1. Ni3Cu (I4/mmm, No. 139): r2SCAN volume 11 Å³ per atom